the Cu<sub>4</sub>LaSc (10-10) surface in P6/mmm, No. 191 (7.3 Å film) was studied in r2SCAN, where its surface energy equals 1.37 J/m².
the GePdTi (11-20) surface in P6<sub>3</sub>mc, No. 186 (6.3 Å film) was studied in r2SCAN, where its surface energy equals 1.84 J/m².
the As<sub>2</sub>HfNi<sub>7</sub> (100) surface in I4/mmm, No. 139 (7.4 Å film) was studied in r2SCAN+SOC (remark: doubtful: it includes the strain energy of another functional's geometry), where its surface energy equals 1.72 J/m².
Within PBEsol, the CoNi<sub>2</sub>V<sub>3</sub> (110) surface in P4/mmm, No. 123 (7.1 Å film) is found to have a surface energy of 3.02 J/m².
Within HSE06, the Ru<sub>3</sub>Ti<sub>5</sub> (110) surface in P4/mmm, No. 123 (8.6 Å film) (remark: doubtful: it includes the strain energy of another functional's geometry) is found to have a surface energy of 2.47 J/m².
The (0001) surface of Ba8Sr6Ir in R-3 (14.1 Å film) was studied in r2SCAN+D3(BJ)-ATM, where its surface energy equals 0.35 J/m².
Within CHGNet 0.3.0 (machine-learned potential), the In<sub>3</sub>Zr (100) surface in I4/mmm, No. 139 (6.3 Å film) is found to have a surface energy of 0.49 J/m².
Within MS-PBEl, the CsRhSe<sub>2</sub> (11-20) surface in R3m, No. 160 (7.8 Å film) (remark: doubtful: it includes the strain energy of another functional's geometry) is found to have a surface energy of 0.32 J/m².
The (101) surface of BeAg2I4 in I-42m (5.6 Å film) was studied in HISS (remark: doubtful: it includes the strain energy of another functional's geometry), where its surface energy equals 0.08 J/m².
The (010) surface of NbW in Amm2 (9.6 Å film) was studied in PBEsol, where its surface energy equals 3.55 J/m².
The (001) surface of ZnTa2O6 in P42/mnm (4.6 Å film) was studied in PET-OMat-S (machine-learned potential), where its surface energy equals 2.38 J/m².
the Pd<sub>5</sub>V (100) surface in Cmmm, No. 65 (3.8 Å film) was studied in PBEsol, where its surface energy equals 1.92 J/m².
the Al<sub>3</sub>Ni<sub>4</sub>Zn (110) surface in P4/mmm, No. 123 (10.1 Å film) was studied in r2SCAN, where its surface energy equals 1.78 J/m².
Within PBEsol, the Cl<sub>5</sub>Cs<sub>2</sub>IrO (001) surface in Cmcm, No. 63 (12.9 Å film) is found to have a surface energy of 0.08 J/m².
Within HSE06, the Co<sub>5</sub>Fe (10-10) surface in P-62m, No. 189 (7.4 Å film) (remark: doubtful: it includes the strain energy of another functional's geometry) is found to have a surface energy of 1.45 J/m².
the BaCl<sub>6</sub>InLi (11-20) surface in P312, No. 149 (6.6 Å film) was studied in r2SCAN, where its surface energy equals 0.18 J/m².
Within PET-OMat-S (machine-learned potential), the (110) surface of Au2AgAl in P4/mmm (6.6 Å film) is found to have a surface energy of 0.75 J/m².
the BaLa<sub>2</sub>Zn<sub>3</sub> (110) surface in P4/mmm, No. 123 (10.7 Å film) was studied in PET-MAD-S 1.6 (machine-learned potential), where its surface energy equals 0.66 J/m².
Within r2SCAN, the AgBO<sub>4</sub>Zn<sub>2</sub> (100) surface in I-42m, No. 121 (11.8 Å film) is found to have a surface energy of 1.52 J/m².
The (100) surface of YPdBC in P4/nmm (9.3 Å film) was studied in PBEsol, where its surface energy equals 1.97 J/m².
the Ag<sub>2</sub>AlCo<sub>3</sub> (100) surface in C2/m, No. 12 (16.2 Å film) was studied in EAM (force field), where its surface energy equals 1.48 J/m².
Within PBEsol, the MnV<sub>3</sub> (110) surface in Fm-3m, No. 225 (4.1 Å film) is found to have a surface energy of 2.95 J/m².
the chromium dinitride (11-20) surface in P-6m2, No. 187 (9.4 Å film) was studied in PBEsol, where its surface energy equals 3.15 J/m².
the Al<sub>2</sub>O<sub>6</sub>PbZr (11-20) surface in P-3m1, No. 164 (6.9 Å film) was studied in PBEsol, where its surface energy equals 0.53 J/m².
Within r2SCAN+SOC, the CN<sub>2</sub>NbTa<sub>2</sub> (11-20) surface in P3m1, No. 156 (4.4 Å film) (remark: doubtful: it includes the strain energy of another functional's geometry) is found to have a surface energy of 3.18 J/m².
the Cr<sub>2</sub>N<sub>5</sub>Ti<sub>3</sub> (001) surface in Immm, No. 71 (21.9 Å film) was studied in PBEsol, where its surface energy equals 2.72 J/m².
the AuCu<sub>2</sub> (110) surface in I4/mmm, No. 139 (10.8 Å film) was studied in WC (remark: doubtful: it includes the strain energy of another functional's geometry), where its surface energy equals 1.58 J/m².
Within PBEsol, the Mn<sub>2</sub>Pt<sub>5</sub>Zn (100) surface in Pbam, No. 55 (10.9 Å film) is found to have a surface energy of 2.37 J/m².
The (001) surface of IrCo in I41/amd (9.3 Å film) was studied in rVV10 (remark: doubtful: it includes the strain energy of another functional's geometry), where its surface energy equals 3.08 J/m².
Within HSE12s, the Co<sub>2</sub>NiRb<sub>2</sub>S<sub>4</sub> (110) surface in Fmmm, No. 69 (7.3 Å film) (remark: doubtful: it includes the strain energy of another functional's geometry) is found to have a surface energy of 0.60 J/m².
Within BEEF-vdW, the (001) surface of V3Cr2 in I4/mmm (21.8 Å film) is found to have a surface energy of 2.73 J/m².
Within LDA, the HfMgNiZn (110) surface in F-43m, No. 216 (4.4 Å film) (remark: doubtful: it includes the strain energy of another functional's geometry) is found to have a surface energy of 1.57 J/m².